DFT results

We ran HSEsol on Cs8Ta8Si8TeS39 (space group P1) and found that its computed VBM–CBM gap is 1.64 eV. When TaW5TcO21 (space group P1) is calculated with HSE06, the computed VBM–CBM gap is 2.58 eV. We ran HSE06 on Al3BN4 (space group Pmn2_1) and found that its computed VBM–CBM gap is 5.79 eV. We ran r2SCAN on La23GdO32Cl8 (space group P4mm) and found that its computed VBM–CBM gap is 3.19 eV. We ran HSE06 on CaRh2Sn (space group Fm-3m) and found that its computed VBM–CBM gap is 0.00 eV. We ran HSE06 on gallium nitride (space group P4/nmm) and found that its computed VBM–CBM gap is 2.08 eV. In experiments on GaN (P63mc), the band gap is 3.4 eV (bulk). We ran r2SCAN on LiGaGeO4 (space group I-4) and found that its computed VBM–CBM gap is 4.08 eV. When Mg5Zn11O(OH)15F15 (space group P1) is calculated with HSE06, the computed VBM–CBM gap is 3.49 eV. We ran rev-vdW-DF2 on alpha-tin selenide and found that its computed VBM–CBM gap is 0.51 eV. As measured, it has a band gap of 0.9 eV (Pnma, indirect). When Cs2AcF5 (space group Cmcm) is calculated with PBE0, the computed VBM–CBM gap is 8.22 eV. We ran HSE06 on hafnium pyrovanadate (space group P2_1/c) and found that its computed VBM–CBM gap is 4.10 eV. When Ac4Mg3Ir2 (space group P2/m) is calculated with r2SCAN+rVV10, the computed VBM–CBM gap is 0.00 eV. When RbAgZrTeSe2 (space group Cmcm) is calculated with r2SCAN+rVV10, the computed VBM–CBM gap is 0.10 eV. We ran HSE06 on MgAl4GeN6 (space group Pmn2_1) and found that its computed VBM–CBM gap is 4.97 eV. When Ca4Sb6O13 (space group Amm2) is calculated with HSE06, the computed VBM–CBM gap is 2.87 eV. We ran HSE06 on Cs2NiTe3 (space group P2_1/m) and found that its computed VBM–CBM gap is 1.37 eV.